Computed values

formula & case & theory & remark & result \\
\hline
amorphous Si$_{3}$N$_{4}$ surface with 4.3 NH$_{2}$ nm⁻² and 4.3 NH nm⁻² & reaction MoOF4 → MoOF3* + F* (opening one of the surface's Si-N bonds), cell footprint 1.16 nm² & r2SCAN+rVV10 & one patch of a glass that a learned potential made; the slab has a lower form & Mo-N distance at the transition state (a bond that the reaction forms) 2.08 Å; F-Si distance at the transition state (a bond that the reaction forms) 2.26 Å; Mo-F distance at the transition state (a bond that the reaction breaks) 2.05 Å; N-Si distance at the transition state (a bond that the reaction breaks) 1.86 Å; lower bound on the transition state's imaginary frequency 137 cm-1 \\
clean TiN(100) & reaction Mo(NtBu)2(NMe2)2 → Mo(NtBu)2(NMe2)* + NMe2* (Mo(NtBu)2(NMe2)2 = bis(tert-butylimido)bis(dimethylamido)molybdenum), cell footprint 1.78 nm² & r2SCAN+rVV10 & - & Mo-N distance at the transition state (a bond that the reaction breaks) 3.70 Å; lower bound on the transition state's imaginary frequency 175 cm-1; zero-point correction to the transition-state energy (relative to the separated reactants) 0.02 eV \\
clean (0001) surface of ruthenium & reaction Mo(NtBu)2(NMe2)2 → Mo(NtBu)(NMe2)2* + NtBu* (Mo(NtBu)2(NMe2)2 = bis(tert-butylimido)bis(dimethylamido)molybdenum), cell footprint 1.57 nm² & r2SCAN+rVV10 & other bonds change too & Mo-N distance at the transition state (a bond that the reaction breaks) 2.94 Å; lower bound on the transition state's imaginary frequency 85 cm-1 \\